compound  symmetry  case  method  remark  result
W(110) (clean surface)  -  surface W atom (bonded to 10 W, and to Cl of the adsorbate; level with the adsorbate-free surface's top heavy atom; one of 4 alike) beside reacted SiH2Cl2 (split into SiH2 (on W) and 2 × Cl (on W)), surface coverage 0.88 nm⁻²  PBEsol ΔSCF on r2SCAN+rVV10 geometries  its lab check passed, but had no case like this; other products may be lower  W 4f7/2 core-level binding energy (CLBE, Fermi-level reference, aligned to one measured peak) 31.28 eV; W 4f7/2 binding energy shift relative to the substrate peak -0.11 eV
yttrium germanide Y3Ge4  Cmcm  r2SCAN-relaxed structure, a < b < c  LAK  -  average carrier speed at the Fermi level 5.72 ×10⁵ m/s
hydroxylated monoclinic HfO2(-111), with 2.3 terminal OH and 2.3 bridging OH per nm²  -  surface O atom (bonded to Hf, and to Mo of the adsorbate; accepting an H bond from O; 0.1 Å above the adsorbate-free surface's top heavy atom) beside the adsorbed product of the step O-H* + MoO2Cl2 → O-MoO2Cl* + HCl, coverage 0.76 per nm²  HSE06 ΔSCF on r2SCAN+rVV10 geometries  its lab check passed, but had no case like this; the product may have lower forms  O 1s BE (vs. E_vac of the adsorbate-free surface, one-point calibration to experiment) 536.37 eV; O 1s binding energy shift relative to the substrate peak 1.17 eV
Si(111) with every top Si atom bearing a single H  -  etch step (*Si)3SiH + H2O(g) + H2O(g) → (*Si)3Si(OH) + H2(g) + H2O(g) (H2O replacing H, with a second H2O as the proton's relay), periodic surface cell, 1.15 nm² in area  r2SCAN+rVV10  -  ZPVE correction to the activation barrier from the adsorbed state -0.08 eV; zero-point vibrational energy correction to the TS energy, with separated reactants as the zero of energy 0.06 eV; ZPE correction to the co-adsorption energy of the two molecules in the pre-reaction state 0.14 eV; zero-point vibrational energy correction to the overall reaction energy, separated reactants to separated products -0.14 eV
reaction MoH2(EtCp)2(g) + 2 (CH3)2NNH2(g) → Mo(s) + 2 CH3NCH2(g) + 6 C2H4(g) + 2 HCN(g)  -  -  CCSD(T) with measured sublimation enthalpies  -  ΔH_rxn(298 K) 4.25 eV
the aqueous cleavage of the Si-Ge bond of Si(GeH3)2F-GeH3 (a cluster model of SiGe) by HF  -  3 further explicit waters, etchant at 1 mol/L, associative path  LC-ωPBE-D3(BJ)/SMD//B3LYP-D4  this method missed its lab check; the change with temperature is unreliable; ωB97M-V's barriers for Ge and SiGe are far above those from measured etch rates  base-10 logarithm of the per-bond Eyring rate in s⁻¹ at 80 °C and an etchant concentration of 1 mol L⁻¹ -2.5
N2H4 on hydroxylated rutile SnO2(110) (4.7 terminal OH, 4.7 bridging OH per nm²)  -  adsorbed without dissociation, 0.78/nm²  RPBE-D3//r2SCAN+rVV10  not checked against measurements; depends on the slab's thickness  binding energy to the surface (negative if bound) -0.63 eV
atomic H adsorbed on Si-terminated CoSi2(111) precovered with 6.3 CH2CHCH2 per nm²  -  1.12 nm² cell  RPBE//rev-vdW-DF2  the same calculation in rev-vdW-DF2 missed its lab check on clean surfaces; the surface itself rearranges; the search may have missed a lower arrangement of the layer  formation energy w.r.t. H2 gas 0.03 eV; E_ads − E_ads(clean surface), positive if weaker 0.29 eV
clean Si(001)-2×1  -  reaction Ga (adatom) + Si (top layer) → Ga (top layer) + Si (adatom) (an adatom's exchange into the top layer), 2.36 nm² cell  transition-state theory on rev-vdW-DF2//r2SCAN+rVV10  not checked against measurements; a bare dimer is flat rather than buckled in some state  log10(k/s⁻¹) at 400 °C 2.6; log10(k/s⁻¹) at 600 °C 4.9; log10(k/s⁻¹) at 800 °C 6.4; log10(k/s⁻¹) at 1000 °C 7.4
a-InGaZnO (In:Ga:Zn = 5:1:6)  -  O atom (neighbours Zn at 1.91 Å (which has 4 O), In at 2.15 Å (5 O), In at 2.35 Å (6 O), In at 2.43 Å (6 O); 2.79 Å from the defect) at an O vacancy (charge +2; the missing O was bonded to 2 In and 2 Zn; nearest metals Zn at 1.9 Å, In at 2.2 Å, In at 2.3 Å, Zn at 2.6 Å and Ga at 3.2 Å)  LAK ΔSCF on r2SCAN geometries  not checked against measurements; a learned potential made the glass; without the cell's charged background, about 0.2 eV higher per unit of positive charge  O 1s core-level shift (CLS) from the mean O binding energy in the pristine film -0.28 eV
aqueous-phase Si-N cleavage by HF + H3PO4 in Si(NHSiH3)3-NH2 (SiN cluster model)  -  reactants plus 3 explicit H2O, preformed etchant complex conc. 1 M, associative mechanism  ωB97M-V/SMD//B3LYP-D4  this method missed its lab check  Gibbs free energy of the product complex relative to the separated reactants at 25 °C -79.2 kJ mol⁻¹
gallium-doped 3C-SiC (F-43m) with [Ga_C] = 4.5×10²⁰ cm⁻³ (0.926% of that sublattice)  -  periodic dopants in charge state q = 0, undoped lattice parameters from r2SCAN, w/o SOC  r²SCAN  not checked against measurements  rms hole–defect scattering matrix element of the dopant multiplied by supercell volume Ω, for q = 0.48 Å⁻¹ at 0.05 eV from the valence band maximum 91 eV Å³